We ran DFT-r2SCAN on tetragonal La2Au4Ga3Sb (lanthanum gold gallium antimonide) (space group P-4m2, #115) and found that its partial DOS of Sb 5p states at E_F per eV and Sb atom is 0.37.
When TlBa2YF8 (space group I-4m2) is calculated with DFT-HSE06, the calculated E_g (direct) is 6.01 eV, the calculated band gap including spin-orbit coupling is 5.67 eV and the calculated lowest direct energy gap with spin–orbit effects is 5.82 eV.
We ran DFT-r2SCAN on TiRhAu (space group Imm2) and found that its interband part of Im ε(ω) at a photon energy of 0.5 eV is 40, its interband part of Im ε(ω) at a photon energy of 0.75 eV is 34, its interband part of Im ε(ω) at a photon energy of 1 eV is 24, its interband part of Im ε(ω) at a photon energy of 1.25 eV is 14, its interband part of Im ε(ω) at a photon energy of 1.5 eV is 13 and its interband part of Im ε(ω) at a photon energy of 2 eV is 24.
We ran DFT-r2SCAN on orthorhombic Sc3BSe6 (space group Cmc2_1, #36) and found that its calculated energy band gap is 1.34 eV.
We ran r²SCAN+U on tetragonal Ba2ZrMoO6 (barium zirconium molybdenum oxide) (space group I4/mmm, #139) and found that its m_e* is 0.64 m₀.
When orthorhombic Na2TlCl3 (sodium thallium chloride) (space group Pmc2_1, #26) is calculated with r²SCAN+rVV10, the effective mass of electrons along the crystallographic a axis is 0.36 m₀, the electron effective mass along [001] is 1.2 m₀ and the electron effective mass along [010] is 3.2 m₀.
We ran r²SCAN+U+rVV10 on monoclinic K2Mn3Cl8 (potassium manganese chloride) (space group C2/m, #12) and found that its m_h* (∥ c) is 5.2 m₀.
We ran r²SCAN+U on cubic Cs2KPuBr6 (cesium potassium plutonium bromide) (space group Fm-3m, #225) and found that its magnitude of m_s(Pu) with SOC is 4.62 μB and its total spin magnetic moment with spin-orbit coupling is 4.85 μB per formula unit.
We ran DFT-r2SCAN on LaPd8Pt4 (space group I4/mmm) and found that its calculated band gap including spin-orbit coupling is 0.00 eV.
When K2TaF7 (space group Pnma) is calculated with DFT-r2SCAN, the average Bader volume per K atom is 19.2 Å3, the average Bader volume per Ta atom is 8.6 Å3 and the average Bader volume per F atom is 15.3 Å3.
When rhombohedral K4Ce3MnSe8 (potassium cerium manganese selenide) (space group R-3m, #166) is calculated with r²SCAN+rVV10, the magnetic moment at the Ce site is 0.74 μB and the magnetic moment at the Mn site is 4.54 μB.
We ran r²SCAN+U shifted to the HSE06 gap on monoclinic cobalt(II) pyrophosphate (space group C2/c, #15) and found that its absorption threshold for vertical transitions at α = 1 μm⁻¹ is 4.71 eV, its calculated offset of the absorption onset above the band gap is 0.09 eV, its absorption threshold for vertical transitions at α = 10 μm⁻¹ is 6.33 eV, its direct absorption coefficient at 589 nm is 0.00 per μm and its η_max of an ideal 0.5 μm thick solar cell (direct transitions only) is 0.0 %.
We ran DFT-r2SCAN on trigonal Hf2C (hafnium carbide) (space group P-3m1, #164) and found that its D(E_F) with spin-orbit interaction is 0.60 per eV per atom and its cohesion energy calculated with SO coupling is 7.28 eV per atom.
When tetragonal TcCs2OF5 (space group I4mm, #107) is calculated with DFT-r2SCAN, the magnetisation μ_0M is 0.12 T.
When triclinic AgPdCl4 (silver palladium chloride) (space group P-1, #2) is calculated with r²SCAN+rVV10 shifted to the HSE06 gap, the real part of the refractive index at 589 nm with the electric field 35° off the b axis is 1.55, the refractive index at 589 nm for light polarized at 46° to a is 1.90 and the refractive index n for 589 nm light polarised in a different direction, also at 46° to [100] is 2.10.
We ran DFT-r2SCAN on 99Ru Mössbauer spectroscopy of rhombohedral Sr3RuO6 (strontium ruthenium oxide) (space group R-3, #148) and found that its mean IS (vs. metallic Ru) is 0.28 mm/s.